According to DFT-r2SCAN, a (110)-oriented surface of ordered Sn₀.₂₅Ge₀.₇₅ (Pmm2) (3.5 Å layer with hydrogen surface passivation) has a surface energy relative to the bulk and H2 molecules of 0.436 J/m².

At the DFT-HSE06 level, a (110)-oriented surface of SnSi₂Ge₃ (C2/m) (7.9 Å layer with hydrogen surface passivation) (remark: doubtful: it includes the strain energy of another functional's geometry) shows a surface energy relative to the bulk and H2 molecules of 0.208 J/m².